Computed values

formula  system  method  remark  result
a-SiO₂ with 4.1 F atoms/nm²  etch step (*O)SiF3 + ClF3(g) → *OClF2 + SiF4(g) (ClF3 breaking the last Si-O back bond; once the site has reacted with 2 HF), initial d(Si-F) = 1.56, 1.57, 1.57 Å and d(Si-O) = 1.60 Å at the reacting Si, 1.60 Å bond broken, cell area 1.45 nm²  HSE06-D3(BJ)//r²SCAN+rVV10 with a CCSD(T) cluster correction  not checked against measurements; one patch of a glass that a learned potential made; one site of one small amorphous model; the surface is metastable, as it has a lower form  adsorption energy ΔE_ads of the unreacted species (more negative = more strongly bound) -0.35 eV; relative energy of the separated products (separated reactants = 0) 0.43 eV; energy of reaction from infinitely separated reactants to surface-bound products prior to desorption 0.06 eV
clean (0001)-oriented α-Al₂O₃ slab  etch step Cl2(g) → Cl (on 1 Al) + Cl (on 1 O), with the surface's O-Al formed (Cl2 breaking its Cl-Cl bond), 1.37 nm^2 surface supercell  ωB97M-V//r²SCAN+rVV10  not checked against measurements  adsorption energy E_ads prior to reaction, with negative values for exothermic adsorption -0.37 eV; reaction energy from the separated reactants to the product -0.91 eV
Cl-covered Ge(001)-2×1  reaction AsH3(g) + Cl* → AsH2* + HCl(g) (exchange with a surface group; the two bonds swap partners) at a surface Ge atom, periodic surface cell, 2.56 nm²  RPBE//r²SCAN+rVV10  not checked against measurements  E_ads of the unreacted molecule (negative = bound) 0.11 eV; reaction energy after desorption of the gaseous product, relative to the separated reactants 0.04 eV; E_rxn with the gaseous product still adsorbed, relative to the separated reactants 0.72 eV; energy of desorption of the gaseous product -0.67 eV
MgCl₂ surface with (101̄4) orientation  ligand transfer Cl* + Hacnac → acnac* + HCl (acnac = 4-iminopent-2-en-2-olate), which hands acnac to a top Mg atom (originally bonded to 5 Cl), 1.56 nm^2 surface supercell  HSE06-D3(BJ)//r²SCAN+rVV10  not checked against measurements  adsorption energy E_ads prior to reaction, with negative values for exothermic adsorption -1.51 eV; energy change from the separated reactants to the products as adsorbed, desorption not included 0.12 eV; energy of reaction from isolated reactants to desorbed products, with the surface in its most stable structure found 0.11 eV
clean InAs(110)  etch step *In + *AsH2 + HBr(g) → *In-Br + AsH3(g) (HBr turning AsH2 into AsH3; once the site has reacted with 2 HBr), supercell cross-section 1.57 nm²  RPBE//r²SCAN+rVV10  not checked against measurements  adsorption energy ΔE_ads of the unreacted species (more negative = more strongly bound) 0.06 eV; relative energy of the separated products (separated reactants = 0) -0.72 eV; E(separated products) − E(separated reactants) at the best site found -1.03 eV; energy of reaction from infinitely separated reactants to surface-bound products prior to desorption 0.02 eV
bare Si₀.₅Ge₀.₅(100) with buckled dimers (p(2×2))  etch step NF3(g) → F (on 1 Si) + NF2 (on 1 Ge) (NF3 breaking its N-F bond), supercell cross-section 1.22 nm²  r²SCAN+rVV10  not checked against measurements; one random arrangement of the alloy  adsorption energy ΔE_ads of the unreacted species (more negative = more strongly bound) -0.28 eV; reaction energy from separated reactants to product -4.12 eV
otherwise H-covered 3C-SiC(001)-2×1  reaction SiCl2(g) + CH3* → CH2(SiHCl2)* (insertion in a surface bond) at a surface Si atom, with an H-terminated Si neighbour, 1.52 nm² supercell  r²SCAN+rVV10  not checked against measurements  E_ads of the unreacted molecule (negative = bound) -0.44 eV; reaction energy relative to the separated reactants -1.93 eV
Si(100)-2×1 with both atoms of every dimer capped by a single H  reaction Si-H* + Sb(OEt)3 → Si-Sb(OEt)2* + EtOH (ligand exchange on a hydrogen-ended surface), periodic surface cell, 1.18 nm²  r²SCAN+rVV10  not checked against measurements  E_ads of the unreacted molecule (negative = bound) -0.59 eV; reaction energy after desorption of the gaseous product, relative to the separated reactants -0.28 eV; E_rxn with the gaseous product still adsorbed, relative to the separated reactants 0.13 eV
β-Si₃N₄(0001) with 6.0 × 10¹⁴ NH₂/cm² and 6.0 × 10¹⁴ NH/cm²  etch step (*N)SiF3 + SF4(g) → *N(SF3) + SiF4(g) (SF4 breaking the last Si-N back bond; once the site has reacted with 2 HF; the site also has a dative bond), supercell cross-section 1.50 nm²  HSE06-D3(BJ)//r²SCAN+rVV10  not checked against measurements; the reference surface relaxed to a lower form  adsorption energy ΔE_ads of the unreacted species (more negative = more strongly bound) -0.47 eV; E(separated products) − E(separated reactants) at the best site found -0.63 eV
CoCl₂ surface with (101̄4) orientation  ligand transfer Cl* + H(Me2amd) → Me2amd* + HCl (Me2amd = N,N'-dimethylacetamidinate), which hands Me2amd to a top Co atom (originally bonded to 5 Cl), 1.49 nm^2 surface supercell  r²SCAN+rVV10  not checked against measurements  adsorption energy E_ads prior to reaction, with negative values for exothermic adsorption -1.50 eV; energy change from the separated reactants to the products as adsorbed, desorption not included 0.17 eV; energy of reaction from isolated reactants to desorbed products, with the surface in its most stable structure found 0.17 eV
pristine amorphous HfO₂ surface  etch step *HfF + HF(g) → *HfF-F + H (on 1 O), where F is shared with Hf (HF splitting its H-F bond; once the site has reacted with 1 HF), 1.19 nm^2 surface supercell  rev-vdW-DF2//r²SCAN+rVV10  not checked against measurements; one patch of a glass that a learned potential made  adsorption energy E_ads prior to reaction, with negative values for exothermic adsorption -0.49 eV; reaction energy from the separated reactants to the product -0.30 eV
fivefold site on the (100) surface of ScF₃  ligand transfer F* + AlCl(CH3)2 → CH3* + AlFCl(CH3), which hands CH3 to a top Sc atom (originally bonded to 5 F; already with 2 CH3 in place of as many F), 1.62 nm^2 surface supercell  RPBE//r²SCAN+rVV10  not checked against measurements  adsorption energy E_ads prior to reaction, with negative values for exothermic adsorption -0.98 eV